First-principles data

Mo(NH3)P(PF3) on Mo/N-terminated β-Mo2N(001) / rev-vdW-DF2 (remark: some starts fell apart, so it may be short-lived) / shortest Mo–N bond length between adsorbate and surface 2.04 Å / minimum Mo-Mo bond length between adsorbate and surface 2.48 Å / shortest F–Mo bond length between adsorbate and surface 2.29 Å / shortest P–Mo bond length between adsorbate and surface 2.54 Å / longest Mo-P bond length in the adsorbate 2.55 Å / longest F-P bond length in the adsorbate 1.74 Å